First-principles data

We ran r²SCAN on HSE06 geometries on Y on Zr's site next to a vacancy of O in monoclinic ZrO2 (P21/c) (charge 0, spin 1/2, on the O site with 3 Zr at a mean 2.09 Å, about C1 symmetry, nucleus: Zr with 6 O at 2.05 to 2.27 Å, 3.49 Å from the atom with the most spin) (remark: hardly checked against measurements for such a metal; much of the isotropic part may be the PAW potential's error; the isotropic part is numerically unsure by about 3 MHz; the orbital term is left out, and may be large; the isotropic part lacks core polarization; in a test radical the isotropic part was over 25% off the all-electron value) and found that its ⁹¹Zr isotropic hyperfine coupling constant is -39.2 MHz.